DFT results

* ZrO₂:(Sc,Ta) in the polar Pca2₁ phase, on 12.5% and 12.5% of cation sites respectively, stress-free, one quasi-random Zr24Sc4Ta4O64 cell, uniform polarization reversal with the polar and spacer layers swapping roles: HSE06 on r2SCAN+rVV10 geometries (remark: not checked against measurements; may be too low, as this method's own top may lie elsewhere; another path to the same state is lower) energy barrier to polarisation reversal, ΔEb 33.4 meV per formula unit